optB88-vdW//rev-vdW-DF2 run on reaction TiCpCl3* → TiCl3* + (Cp)* on Al-terminated Al3Ti(110) precovered with 5.0 C2H5 per nm², surface cell area 1.4 nm² (remark: the same calculation in rev-vdW-DF2 missed its lab check on clean surfaces' barriers; the program warned about an electronic state; the layer rearranges into a higher form than its reference, and a lower one may exist; a lower path, on which other bonds change too, may exist) finished: ETS − EIS, with the adsorbed reactant as initial state = 3.69 eV, apparent activation energy relative to the gas-phase reactant = 3.04 eV